{"compound": "Ge dangling bond (backed by three Si) with added H near the interface of SiO2 on relaxed Si0.75Ge0.25(001)", "system": "d_int = 0.6 Å (in Si0.75Ge0.25, from interface #2)", "method": "r2SCAN meta-GGA", "remark": "one site in one model; a lower structure may be missing; the same calculation in HSE06 missed its lab check", "binding energy (positive if bound) relative to interstitial H 8.6 Å into the Si0.75Ge0.25 (Fermi level at the VBM of Si0.75Ge0.25) [eV]": 2.18, "binding energy (positive if bound) relative to interstitial H 8.6 Å into the Si0.75Ge0.25 (Fermi level at mid-gap of Si0.75Ge0.25) [eV]": 2.22, "binding energy (positive if bound) relative to interstitial H 8.6 Å into the Si0.75Ge0.25 (Fermi level at the CBM of Si0.75Ge0.25) [eV]": 1.55}